DFT results

| Formula | Symmetry | Case | Functional | Remark | Result | observed |
|---|---|---|---|---|---|---|
| ordered Sr0.25Ca0.75Mg | P4/mmm | Zr dopant on a Ca site (site 1 of 3), 16.7% Zr doping | GGA-PBEsol | - | electronic density of states near the Fermi level (within about 0.4 eV) 0.890 states/eV per atom | - |
| Cd2Zn5S5Te2 | R3m | - | M05-2X | - | computed largest gap near EF 3.367 eV; computed E_gap (HOMO-LUMO) 3.367 eV | - |
| Rh4PtAl5 intermetallic | P4/mmm | - | r²SCAN | - | lattice constant a 2.951 Å; c-axis lattice parameter 15.46 Å | - |
| In2S3 (indium sulfide) | R-3c | I dopant on a S site, 1 out of 18 | HSE | - | computed largest gap near EF 1.061 eV; computed E_gap (HOMO-LUMO) 0.000 eV | undoped In2S3 (I41/amd): band gap 2.1 eV |
| AgCu2AsS4 | I-42m | neutral S antisite on the As site, 40-atom supercell, elemental reference states | HSE | doubtful: it includes the strain energy of another functional's geometry | E_form 2.9 eV | - |
| Mg4Ag3Ge (magnesium silver germanide) | R-3m | neutral Ag vacancy defect (14-fold site), 32 atoms/cell | OFR2 | - | electronic density of states near the Fermi level (within about 0.4 eV) 0.283 states/eV per atom | - |
| Ti3WRu2 intermetallic | P4/mmm | (110) facet, film thickness 8.7 Å | HSE | - | workfunction 4.6 eV | - |
| Mn3Sb2 (manganese antimonide) | R-3m | (10-11) facet, film thickness 4.5 Å | r²SCAN | doubtful | workfunction 4.4 eV | - |